Calculated properties

When the aqueous reaction SiF3(C≡CH) + H2O → C2H2 + SiF3(OH) (undissociated molecules at 1 mol/L in pure water, no explicit solvent) is calculated with ωB97M-V/C-PCM//B3LYP-D4 (remark: checked against only a few measurements), the Δ_rG(25 °C) is -79.1 kJ/mol. We ran r2SCAN-D4/SMD//B3LYP-D4 on the reaction of HF with SiH₂(OH)(GeH₃) in water to give SiHF(OH)(GeH₃) and H₂ (undissociated molecules at 1 mol/L in pure water, no explicit solvent) (remark: checked against only a few measurements; the continuum hydrates HF too weakly) and found that its Δ_rG(25 °C) is -119.8 kJ/mol. When the aqueous reaction H2O + H16GeOSi9 (SMILES [OH][Ge]12[SiH2][SiH]3[SiH2][SiH]([SiH2][SiH]([SiH2]3)[SiH2]1)[SiH2]2) → H18GeO2Si9 (SMILES [OH][Ge]1([OH])[SiH2][SiH]2[SiH2][SiH]([SiH3])[SiH2][SiH]([SiH2]2)[SiH2]1) (undissociated molecules at 1 mol/L in pure water, no explicit solvent) is calculated with PBE0-D3(BJ)/SMD//B3LYP-D4 (remark: checked against only a few measurements), the Δ_rG(25 °C) is 27.9 kJ/mol. We ran DLPNO-CCSD(T)/CBS//B3LYP-D4 plus ωB97M-V/SMD solvation on the aqueous reaction SiH(NH2)2(SiH3) + H2O2 → SiH(NH2)2(OSiH3) + H2O (undissociated molecules at 1 mol/L in pure water, no explicit solvent) (remark: checked against only a few measurements) and found that its Δ_rG(25 °C) is -553.7 kJ/mol. We ran LC-ωPBE-D3(BJ)/SMD//B3LYP-D4 on the reaction of H₂O₂ with Si(OH)₂(NHSiH₃)₂ in water to give SiH₃(NH₂) and Si(OH)₂(OOH)(NHSiH₃) (undissociated molecules at 1 mol/L in pure water, no explicit solvent) (remark: checked against only a few measurements) and found that its Δ_rG(25 °C) is -6.6 kJ/mol. We ran PBE0-D3(BJ)/SMD//B3LYP-D4 on the reaction of H₂O with Hf(OH)₃(NH₂) in water to give NH₃ and Hf(OH)₄ (undissociated molecules at 1 mol/L in pure water, no explicit solvent) (remark: checked against only a few measurements) and found that its Δ_rG(25 °C) is -68.7 kJ/mol.